Calculated properties

YNbPd2Se5 [P4/mmm]
functional: r²SCAN+rVV10
total magnetic moment per atom: 0.0 μ_B/atom

MgB2C6 [Cmce]
functional: DFT-r2SCAN
total magnetic moment per atom: 0.0 μ_B/atom

Ti3Cr2PdGe3 [Amm2]
functional: DFT-r2SCAN
total magnetic moment per atom: 0.3 μ_B/atom

HgIn2GeAs4 [Pmn21]
functional: DFT-r2SCAN
total magnetic moment per atom: 0.0 μ_B/atom

Zn2Sc2S5 [C2/c]
functional: r²SCAN+rVV10
total magnetic moment per atom: 0.0 μ_B/atom

Ba2MnTaO6 [I4/mmm]
functional: DFT-HSE06
total magnetic moment per atom: 0.0 μ_B/atom

Ti3RuGa2Ge3 [P63/mcm]
functional: DFT-r2SCAN
total magnetic moment per atom: 0.0 μ_B/atom

HfAl3Si [P42/nmc]
functional: DFT-r2SCAN
total magnetic moment per atom: 0.0 μ_B/atom

ordered ZnSe0.5S0.5 [P-42c]
functional: r²SCAN+rVV10
total magnetic moment per atom: 0.0 μ_B/atom

Y2Zr2O7 [Pm]
functional: DFT-r2SCAN
total magnetic moment per atom: 0.0 μ_B/atom

CuCoCr2Te6 [P-4m2]
functional: r²SCAN+rVV10
remark: the magnetic order is undecided
total magnetic moment per atom: 0.5 μ_B/atom

Fe9F31 [P1]
functional: DFT-HSE06
total magnetic moment per atom: 0.1 μ_B/atom

ZrAg3Si [P21/m]
functional: DFT-r2SCAN
total magnetic moment per atom: 0.0 μ_B/atom

tetragonal diiron boride [I4/mcm]
functional: DFT-r2SCAN
total magnetic moment per atom: 1.5 μ_B/atom
measured: saturation moment per atom 1.27 μB (extrapolated to 0 K)

Fe2PdS4 [P21/c]
functional: HSE06+D3
total magnetic moment per atom: 0.0 μ_B/atom

FeSc2RuTe6 [Pm]
functional: r²SCAN+rVV10
total magnetic moment per atom: 0.0 μ_B/atom

TaW [R-3m]
functional: DFT-r2SCAN
total magnetic moment per atom: 0.0 μ_B/atom

orthorhombic perovskite barium metaplumbate
functional: DFT-r2SCAN
total magnetic moment per atom: 0.0 μ_B/atom

Cu2NbO3 [P6/mmm]
functional: DFT-r2SCAN
total magnetic moment per atom: 0.0 μ_B/atom

CsS [Cm]
functional: DFT-r2SCAN
total magnetic moment per atom: 0.0 μ_B/atom

Sr2Ti2RuN5 [Immm]
functional: DFT-r2SCAN
remark: the magnetic order is undecided
total magnetic moment per atom: 0.0 μ_B/atom

Cu2Be2GeO5 [P-1]
functional: DFT-r2SCAN
total magnetic moment per atom: 0.0 μ_B/atom

AlO(CO3) [Ama2]
functional: r²SCAN+rVV10
total magnetic moment per atom: 0.0 μ_B/atom

rock-salt barium telluride
functional: DFT-r2SCAN
total magnetic moment per atom: 0.0 μ_B/atom